Compound & Symmetry & Functional & Result \\
\hline
La2NiTe & R-3m, No. 166 & r2SCAN+rVV10 & ω_p 2.13 eV; root-mean-square Fermi velocity 3.82 ×10⁵ m/s; product of electrical resistivity ρ and carrier mean free path λ 43.5 ×10⁻¹⁶ Ω m²; minimum plasma frequency 1.49 eV; ω_p,max 2.39 eV; ρλ product along the best axis 35.2 ×10⁻¹⁶ Ω m² \\
HfTi2Nb2 & P21/m & r²SCAN & ω_p 2.40 eV; root-mean-square Fermi velocity 2.15 ×10⁵ m/s; product of electrical resistivity ρ and carrier mean free path λ 20.1 ×10⁻¹⁶ Ω m²; minimum plasma frequency 2.11 eV; ω_p,max 2.71 eV; ρλ product along the best axis 16.6 ×10⁻¹⁶ Ω m² \\
Rh6Si4Sr & P-6m2, No. 187 & r²SCAN & ω_p 3.23 eV; root-mean-square Fermi velocity 4.37 ×10⁵ m/s; product of electrical resistivity ρ and carrier mean free path λ 22.0 ×10⁻¹⁶ Ω m²; minimum plasma frequency 3.15 eV; ω_p,max 3.38 eV; ρλ product along the best axis 20.8 ×10⁻¹⁶ Ω m² \\
MgS16Ti8 & P-3m1, No. 164 & r2SCAN+rVV10 & ω_p 2.14 eV; root-mean-square Fermi velocity 2.74 ×10⁵ m/s; product of electrical resistivity ρ and carrier mean free path λ 30.8 ×10⁻¹⁶ Ω m²; minimum plasma frequency 0.63 eV; ω_p,max 2.58 eV; ρλ product along the best axis 21.2 ×10⁻¹⁶ Ω m² \\
C2DyW & Pnma, No. 62 & r²SCAN & ω_p 3.25 eV; root-mean-square Fermi velocity 4.39 ×10⁵ m/s; product of electrical resistivity ρ and carrier mean free path λ 21.9 ×10⁻¹⁶ Ω m²; minimum plasma frequency 2.49 eV; ω_p,max 3.81 eV; ρλ product along the best axis 17.2 ×10⁻¹⁶ Ω m² \\
MoPd6Cu & P4/mmm & r²SCAN & ω_p 3.30 eV; root-mean-square Fermi velocity 3.37 ×10⁵ m/s; product of electrical resistivity ρ and carrier mean free path λ 17.5 ×10⁻¹⁶ Ω m²; minimum plasma frequency 3.02 eV; ω_p,max 3.43 eV; ρλ product along the best axis 17.0 ×10⁻¹⁶ Ω m² \\
AgAt6Cs2In & Fm-3m, No. 225 & r2SCAN+rVV10 & ω_p 1.02 eV; root-mean-square Fermi velocity 3.02 ×10⁵ m/s; product of electrical resistivity ρ and carrier mean free path λ 170 ×10⁻¹⁶ Ω m² \\
LaIrZn2Al & Imm2 & r²SCAN & ω_p 4.83 eV; root-mean-square Fermi velocity 5.73 ×10⁵ m/s; product of electrical resistivity ρ and carrier mean free path λ 12.9 ×10⁻¹⁶ Ω m²; minimum plasma frequency 3.29 eV; ω_p,max 5.81 eV; ρλ product along the best axis 9.55 ×10⁻¹⁶ Ω m² \\
MoCr22C6 & Fm-3m & r²SCAN & ω_p 1.04 eV; root-mean-square Fermi velocity 0.86 ×10⁵ m/s; product of electrical resistivity ρ and carrier mean free path λ 42.3 ×10⁻¹⁶ Ω m² \\
HfInV4 & F-43m, No. 216 & r²SCAN & ω_p 3.20 eV; root-mean-square Fermi velocity 2.69 ×10⁵ m/s; product of electrical resistivity ρ and carrier mean free path λ 14.7 ×10⁻¹⁶ Ω m² \\
Al4Mn5V & P4/mmm, No. 123 & r²SCAN & ω_p 4.53 eV; root-mean-square Fermi velocity 4.81 ×10⁵ m/s; product of electrical resistivity ρ and carrier mean free path λ 13.8 ×10⁻¹⁶ Ω m²; minimum plasma frequency 3.32 eV; ω_p,max 5.03 eV; ρλ product along the best axis 11.1 ×10⁻¹⁶ Ω m² \\
Pt12Si7Y2 & P-3, No. 147 & r²SCAN & ω_p 2.35 eV; root-mean-square Fermi velocity 3.91 ×10⁵ m/s; product of electrical resistivity ρ and carrier mean free path λ 36.5 ×10⁻¹⁶ Ω m²; minimum plasma frequency 1.90 eV; ω_p,max 3.06 eV; ρλ product along the best axis 22.3 ×10⁻¹⁶ Ω m² \\
Au4Ca3Zn2 & C2/m, No. 12 & r²SCAN & ω_p 4.87 eV; root-mean-square Fermi velocity 6.51 ×10⁵ m/s; product of electrical resistivity ρ and carrier mean free path λ 14.7 ×10⁻¹⁶ Ω m²; minimum plasma frequency 3.92 eV; ω_p,max 5.69 eV; ρλ product along the best axis 11.1 ×10⁻¹⁶ Ω m² \\
FePd3 & Imm2, No. 44 & r²SCAN & ω_p 5.42 eV; root-mean-square Fermi velocity 5.79 ×10⁵ m/s; product of electrical resistivity ρ and carrier mean free path λ 11.7 ×10⁻¹⁶ Ω m²; minimum plasma frequency 4.75 eV; ω_p,max 6.17 eV; ρλ product along the best axis 8.37 ×10⁻¹⁶ Ω m² \\
ordered Mg0.5Zn1.5Ir & Cmmm, No. 65 & r²SCAN & ω_p 5.17 eV; root-mean-square Fermi velocity 7.85 ×10⁵ m/s; product of electrical resistivity ρ and carrier mean free path λ 15.1 ×10⁻¹⁶ Ω m²; minimum plasma frequency 4.59 eV; ω_p,max 5.70 eV; ρλ product along the best axis 12.5 ×10⁻¹⁶ Ω m² \\
S6Sb3Te & P21/m, No. 11 & r2SCAN+rVV10 & ω_p 2.00 eV; root-mean-square Fermi velocity 9.98 ×10⁵ m/s; product of electrical resistivity ρ and carrier mean free path λ 124 ×10⁻¹⁶ Ω m²; minimum plasma frequency 0.08 eV; ω_p,max 3.45 eV; ρλ product along the best axis 41.9 ×10⁻¹⁶ Ω m² \\